Calculated properties

DFT-LDA gives the point defect Bi(Pb) in BrClPb in Pnma, orthorhombic (1 out of 8) (remark: doubtful: it includes the strain energy of another functional's geometry) a substitution energy of 2.5 eV.
r2SCAN meta-GGA predicts that the point defect In(Cd) in CdSe3TeZn3 in R3m, rhombohedral (1 out of 4) has a substitution energy of 1.2 eV.
PET-MAD-S 1.6 (machine-learned potential) predicts that the point defect Cd(Al) (3-fold site) in AlAsGa2N2 in P3m1, trigonal (1 out of 6) has a substitution energy of 1.4 eV.
HSE06 hybrid DFT predicts that the point defect Ag(Cu) (3-fold site) in Ca2Cu4LaSi4 in C2/m, monoclinic (1 out of 12) has a substitution energy of 0.3 eV.
r2SCAN meta-GGA gives the point defect Fe(Pt) in CsF6HPt in C2, monoclinic (1 out of 4) a substitution energy of -3.5 eV.
r2SCAN+rVV10+SOC predicts that Na substituting for Rb in Rb2CdFCl3 in Immm (1 in 10) (remark: doubtful: it includes the strain energy of another functional's geometry) has a substitution energy of 0.8 eV.
SevenNet-0 (machine-learned potential) gives In substituting for Nb in Sr2AlNbO6 in Fm-3m (1 in 4) a substitution energy of 7.3 eV.
r2SCAN meta-GGA predicts that the point defect Ag(Pd) in Au2PdSn in I-4m2, tetragonal (1 out of 8) has a substitution energy of 0.6 eV.
PET-OMat-S (machine-learned potential) gives the point defect Pt(Fe) in fcc elemental iron in Fm-3m, cubic (1 out of 27) a substitution energy of -0.2 eV.
DFT (PBEsol) gives I substituting for Te in Mg2Cd2S3Te in R3m (1 in 4) (remark: doubtful) a substitution energy of 0.3 eV.
DFT (PBEsol) gives the point defect Sn(Ge) (3-fold site) in Ca3Ge4Pt2Rh2 in C2/m, monoclinic (1 out of 12) a substitution energy of 0.4 eV.
DFT (PBEsol) predicts that the point defect B(C) (next to 3 Mn and 3 Ti) in As2C2MnTi3 in P3m1, trigonal (1 out of 8) has a substitution energy of 0.1 eV.
HSE06+D3(BJ) gives the point defect P(S) (site 4 of 6) in S6Sb3Sc in P21/m, monoclinic (1 out of 24) a substitution energy of 2.3 eV.
DFT (PBEsol) predicts that the point defect As(Ge) (9-fold site) in Ge4Pd2Sc3 in C2/m, monoclinic (1 out of 12) has a substitution energy of -0.3 eV.
r2SCAN meta-GGA predicts that the point defect Zr(Ta) (site 1 of 2) in MnS4Se2Ta2 in P3m1, trigonal (1 out of 8) (remark: not the ground state; doubtful: it includes the strain energy of another functional's geometry) has a substitution energy of -0.8 eV.
r2SCAN meta-GGA gives Co substituting for Rh in Li3RhH4 in Cmcm (1 in 8) a substitution energy of 1.5 eV.
MS0 predicts that the point defect Sn(Pt) in L1₁-ordered CuPt (1 out of 16) (remark: doubtful: it includes the strain energy of another functional's geometry) has a substitution energy of 0.1 eV.
r2SCAN+D3(BJ)-ATM predicts that the point defect As(Se) (site 3 of 4) in Hf2Se8SnZr in P2/m, monoclinic (1 out of 16) has a substitution energy of 1.9 eV.
MACE-MPA-0 (machine-learned potential) gives the point defect Zr(V) in vanadium aluminium carbide MAX phase in P63/mmc, hexagonal (1 out of 16) a substitution energy of 0.4 eV.
HSE06 hybrid DFT gives Sn substituting for Lu in fergusonite LuNbO4 in C2/c (1 in 4) a substitution energy of 7.7 eV.
r2SCAN meta-GGA gives Si substituting for In (next to 3 As and 1 Sb) in In8As7Sb in P-4m2 (1 in 16) a substitution energy of 1.5 eV.
r2SCAN+SOC predicts that the point defect Pb(Ag) (4-fold site) in Ag3Ba2PdSb4 in P-4m2, tetragonal (1 out of 12) (remark: doubtful: it includes the strain energy of another functional's geometry) has a substitution energy of 0.8 eV.
r2SCAN+D3(BJ)-ATM predicts that Mo substituting for Si in SiC2N4 in Pn-3m (1 in 8) has a substitution energy of 3.4 eV.
HSE06 hybrid DFT predicts that the point defect Al(Ge) in Co5Ge3 in P63/mcm, hexagonal (1 out of 12) (remark: doubtful: it includes the strain energy of another functional's geometry) has a substitution energy of -1.8 eV.
DFT (PBEsol) predicts that the point defect As(O) in scheelite-type zirconium(IV) silicate (1 out of 16) has a substitution energy of 9.0 eV.
rev-vdW-DF2 gives As substituting for Bi (site 2 of 2) in SrBiO3 in C2/c (1 in 8) (remark: doubtful: it includes the strain energy of another functional's geometry) a substitution energy of -0.4 eV.
DFT (PBEsol) gives the point defect Pb(Zn) in stannite-type CZGeS (1 out of 4) a substitution energy of 1.8 eV.
r2SCAN meta-GGA predicts that the point defect Cd(In) (site 3 of 4) in AlAsIn4P4 in Imm2, orthorhombic (1 out of 12) has a substitution energy of 1.2 eV.
DFT-LDA gives the point defect B(C) (site 1 of 4) in disilicon carbide in Cm, monoclinic (1 out of 12) (remark: doubtful: it includes the strain energy of another functional's geometry) a substitution energy of -0.7 eV.
DFT (PBEsol) gives Zn substituting for Mo in Mg2Mo3O8 in P63mc (1 in 6) (remark: doubtful: a label or description may not fit the structure that was computed) a substitution energy of 2.0 eV.
HSE06 hybrid DFT gives the point defect Pb(Li) (site 2 of 2) in CaF8HfLi2 in I-4, tetragonal (1 out of 4) a substitution energy of 5.8 eV.
BEEF-vdW predicts that the point defect Sb(S) (next to 3 Nb) in a sheet of Nb2NiS4Se2 (1 out of 12) (remark: doubtful: it includes the strain energy of another functional's geometry) has a substitution energy of 1.7 eV.